Computed values

Crystal	Space group	System	Method	Result
tetragonal TaPd	P4/nmm, tetragonal	-	r²SCAN+SOC	near-Fermi-level density of states (DOS, window half-width ≈ 0.2 eV) 0.520 states/eV per atom; average electron speed at the Fermi level 4.917 10⁵ m/s
hexagonal WRh₅(101̄0)	P6̄2m, hexagonal	d_slab = 16.3 Å	DFT (PBEsol)	near-Fermi-level density of states (DOS, window half-width ≈ 0.2 eV) 1.243 states/eV per atom
LuAgSn	-	(101̄0)-cut slab, thickness: approx. 8 Å	HSE06 hybrid DFT	near-Fermi-level density of states (DOS, window half-width ≈ 0.2 eV) 0.435 states/eV per atom
tetragonal LaRhAgGa₂(100)	P4/nmm, tetragonal	d_slab = 8.6 Å	r2SCAN meta-GGA	near-Fermi-level density of states (DOS, window half-width ≈ 0.2 eV) 0.656 states/eV per atom